DFT results

formula & space group & method & result & experimental value \\
\hline
VCr$_2$O$_5$ & P-1, triclinic & r2SCAN+U & formation enthalpy -2.40 eV atom⁻¹ & - \\
Ti$_4$Fe$_4$La$_8$SiAs$_3$N$_{12}$ & P4mm, tetragonal & r²SCAN & compression modulus 112 GPa & - \\
TcSnSr$_2$O$_6$ & P2$_1$/c, monoclinic & HSE & calculated energy band gap 2.40 eV & - \\
Nb4W5Bi & P4/m & r²SCAN & cell volume per atom 17.4 Å³/atom & - \\
Cr$_3$TeSe$_2$(20-21) surface & P6$_3$/mmc, hexagonal & r2SCAN+rVV10 & surface energy per unit area 0.73 J/m2 & - \\
W$_2$NiO$_7$ & Pa-3, cubic & r2SCAN+U+rVV10 & calculated energy band gap 3.93 eV & - \\
WAg$_2$O$_4$ & P1, triclinic & HSE & formation enthalpy -1.24 eV atom⁻¹ & WAg2O4 (phase not stated): formation enthalpy -221.2 kcal/mol (298 K) \\
NbO2F & R3 & a fit to the RPA's screening (on r2SCAN's bands) & screening parameter 1.18 Å⁻¹ & - \\